First-principles data

| formula | space group | system | method | remark | result |
|---|---|---|---|---|---|
| one germanium atom incorporated on the rhodium sublattice of RhAl at 2.3 Å below the Al/Rh-terminated (110) face | - | - | r2SCAN+rVV10 on rescaled rev-vdW-DF2 geometries | the same calculation in rev-vdW-DF2 missed its lab check on pure metals; metastable, as a structure with a displaced host atom lies lower | energy to replace one rhodium atom with germanium using the elemental solids as reservoirs 3.08 eV; segregation energy relative to the equivalent site 4.3 Å below the surface (negative if this site is favored) -0.90 eV |
| copper dialuminide | I4/mcm | self-supporting film (orientation (110), thickness 2.83 nm), 27 atomic layers, both faces Al-terminated and cut 0.77 Å above the next Cu layer, 300 K, current along [001] | DFT (r2SCAN) | not checked against measurements | ballistic conductance per width G/W at -0.2 eV relative to the Fermi level 33.6 G₀/nm; ballistic conductance per width G/W at -0.1 eV relative to the Fermi level 35.2 G₀/nm; ballistic conductance per width G/W at +0.1 eV relative to the Fermi level 35.3 G₀/nm; ballistic conductance per width G/W at +0.2 eV relative to the Fermi level 34.5 G₀/nm |
| Ga2O3 (amorphous) | - | O atom (neighbours Ga at 1.87 Å (which has 4 O), Ga at 1.89 Å (4 O), Ga at 1.90 Å (5 O); 2.65 Å from the defect) at an O vacancy (charge 0; the missing O was bonded to 3 Ga; nearest metals Ga at 1.5 Å, Ga at 1.6 Å, Ga at 2.5 Å, Ga at 3.3 Å and Ga at 3.3 Å) | r2SCAN with half a core hole | such values missed their lab check; a learned potential made the glass | O K-edge XANES onset shift (same atom, with defect minus without) -0.04 eV; O K-edge NEXAFS centroid shift referenced to the same atom without the defect -0.15 eV |
| SiOCH model surface of methylated a-SiO2 (2.8 Si-CH3/nm², 1.4 OH/nm²) | - | reaction O-H* + TaCl5 → O-TaCl4* + HCl, 1.45 nm² cell | HSE06-D3(BJ)//r2SCAN+rVV10 | not checked against measurements; one patch of a glass that a learned potential made; the slab may have a lower form | energy change of reaction from isolated reactants to adsorbed products -0.72 eV; ΔE, separated reactants → separated products -0.54 eV; E_des of the gaseous product 0.18 eV |
| substitutional Ge on the S site in a freestanding puckered GeS monolayer | - | - | rev-vdW-DF2 | an unsure charge correction; such values missed their lab check | E(2+/1+) - E_VBM -0.59 eV; E_CBM - E(2+/1+) 2.24 eV; ε(+2/+1) − E_vac -5.74 eV; E(1-/2-) - E_VBM 2.04 eV; E_CBM - E(1-/2-) -0.38 eV; ε(-1/-2) − E_vac -3.12 eV |
| amorphous mixed oxide of indium, gallium and zinc in the atomic proportions 1:3:2 | - | O atom (bonded to 3 In; to 2 In and 1 Zn without the defect; 2.00 Å from the defect) at an O vacancy (charge +2; the missing O was bonded to 2 In and 2 Zn; nearest metals In at 2.0 Å, In at 2.2 Å, Zn at 2.7 Å, Zn at 3.2 Å and Zn at 3.7 Å) | HSE06 on r2SCAN geometries | such values missed their lab check; a learned potential made the glass | oxygen-17 quadrupolar coupling C_Q 7.50 MHz |
| elementary reaction Ti(CH3CH(CH2)CH3)Cl3* → TiCl3* + CH3CH(CH2)CH3* on the Al termination of Al3Ti(110) | - | - | r2SCAN+rVV10//rev-vdW-DF2 | the same calculation in rev-vdW-DF2 missed its lab check | Ea from the adsorbed reactant 0.49 eV |
| In,Ta-codoped polar orthorhombic HfO2 (Pca2₁) with 12.5% In and 12.5% Ta on the cation sites | - | stress-free, one quasi-random Hf24In4Ta4O64 cell | DFT-PBEsol | not checked against measurements | bulk modulus K (VRH) 200 GPa; shear modulus (Voigt–Reuss–Hill average) 104 GPa |